Simulation summary

Within DFT-PBEsol, hcp Sc (0001) [P63/mmc] (t_film = 10.2 Å) is found to have a surface energy of 1.39 J/m².
Within r²SCAN+D3(BJ), a nanosheet of monoclinic ordered W0.5Mo0.5Se2 [C2/m] (2 layers thick) is found to have a cleavage energy of 0.47 J/m².
Within HSE06@PBE, a nanosheet of monoclinic SbPO4 [P21/m] (2 layers thick) is found to have an electron affinity of 1.80 eV.
Within r²SCAN+D3(BJ), a nanosheet of 1T-HfS2 [P-3m1] (3 layers thick) is found to have an electron affinity of 5.12 eV.
Within DFT (LDA), rhombohedral ScZnAlO4 [R3m] (remark: doubtful) is found to have a hole mass (harmonic mean over directions) of 1.691 m_e.
rhombohedral ordered In0.5Ga0.5S0.5Se0.5 [R3m] was studied in PBE+D3(BJ), where its energy of formation equals -0.53 eV per atom.
Within PBE+D3(BJ), Cl substituting for Se (next to 3 W) in TaWSe4 [P-6m2] (under +0.5% of biaxial strain in the (0001) plane, 1 in 16) is found to have a substitution energy of 0.49 eV.
Within DFT-PBEsol, tetragonal HfO2 is found to have a calculated band gap of 4.58 eV. Experimentally, HfO2 (phase not stated) has a band gap of 5.68 eV (approximate value).
Within DFT-PBE, a neutral S vacancy defect (6-fold site) in hexagonal V3S4 [P63/m] (28-atom cell, S-rich growth conditions) is found to have a defect formation energy of 2.39 eV.
trigonal ZrSe2 [P-3m1] was studied in DFT (LDA), where its calculated band gap equals 0.00 eV. In experiments on ZrSe2 (P-3m1), the band gap is 1.1 eV (1T).
Within DFT-PBE, tetragonal SrPdCdGa2 [P4/nmm] is found to have a calculated band gap of 0.00 eV.
monoclinic ordered ZnS0.5Se0.25Te0.25 (010) [Cm] (t_film = 4.0 Å) was studied in DFT-PBE, where its calculated smallest direct gap equals 2.590 eV.
Within DFT-r2SCAN, the (11-20) surface of ScP [P63/mmc] (7.4 Å film) (remark: doubtful: the gap is so narrow that the bands may be crossed or inverted) is found to have a calculated smallest direct gap of 0.498 eV. Experiment gives bulk ScP (Fm-3m) a band gap of 1.1 eV.
Within DFT-HSE06, rhombohedral ordered Ga0.5Al0.5As0.5Sb0.5 (11-20) [R3m] (t_film = 10.5 Å) is found to have an ionization potential of 5.24 eV.
orthorhombic ordered Ge0.75Si0.25O2 [Pmmm] was studied in DFT-PBE, where its lattice constant a equals 2.854 Å, its lattice constant b equals 6.236 Å, its lattice constant c equals 6.280 Å, its density equals 5.556 g/cm³, its mean distance to the nearest neighbour equals 1.864 Å and its mean distance from Ge to its 6 nearest neighbours equals 1.902 Å.
Within DFT-PBEsol, rhombohedral B2NP (11-20) [R3m] (t_film = 5.8 Å) is found to have a mean distance to the nearest neighbour of 1.573 Å, a distance between the film's outermost nuclei of 5.457 Å and a shortest distance between two atoms of 1.433 Å.